First-principles data

When a neutral vacancy on the antimony sublattice in Au4GaSnSb2 (No. 139) (32-atom supercell) is calculated with r2SCAN+D3(BJ)+SOC, the D(E) averaged from about 0.4 eV below to about 0.4 eV above E_F is 0.426 states/eV per atom.
We ran TASK on a neutral vacancy on the silicon sublattice in CaSiF6 (No. 225) (32-atom supercell) and found that its computed largest E_g near the Fermi energy is 10.31 eV and its computed energy of the lowest unoccupied state relative to the highest occupied state is 0.000 eV.
When the (10-10) surface of Mg3Y3Pt2Al (P-62m) (19.3 Å film) is calculated with mBEEF, the computed bandgap energy is 0.0 eV.
When Ti17MoSi6C6 (No. 38) is calculated with DFT (LDA), the D(E) averaged from about 0.4 eV below to about 0.4 eV above E_F is 0.599 states/eV per atom.
We ran hybrid DFT (HSE06) on Ti2Sn (No. 194) and found that its D(E) averaged from about 0.4 eV below to about 0.4 eV above E_F is 0.444 states/eV per atom.
We ran PBEsol+DMFT on Fe4ZnGaC2 (No. 187) and found that its largest local d moment surviving at long times in the paramagnet is 0.944 Bohr magnetons and its maximum instantaneous local moment of a d shell is 1.895 Bohr magnetons.
We ran MS1 on an atomically thin sheet of Ge8S3Se3Te2 (No. 8) (2L) and found that its computed E_g (direct) is 1.033 eV.
When Au4In3SnSb4 (No. 8) is calculated with SOGGA11, the D(E) averaged from about 0.4 eV below to about 0.4 eV above E_F is 0.354 states/eV per atom.
We ran DFT (PBEsol) on a lanthanum atom occupying a tungsten lattice site in WAlO4 (No. 65) (on 1 of 4 sublattice sites) (remark: doubtful: the average over energy may be far from the value at the Fermi level itself, and can even change the other way) and found that its D(E) averaged from about 0.4 eV below to about 0.4 eV above E_F is 0.119 states/eV per atom.
We ran DFT (PBEsol) on the (10-10) surface of TiRuP (P-62m) (10.7 Å film) and found that its E_surf is 2.7 J/m^2.
When a neutral vacancy on the silver sublattice in AgGeAsO5 (No. 15) (32-atom supercell, elemental reference states) is calculated with MACE-MPA-0 (machine-learned potential), the energy of formation is 0.4 eV.
We ran PET-OMat-S (machine-learned potential) on Ag4Cu2Ni3 (No. 8) and found that its incompressibility is 122 GPa.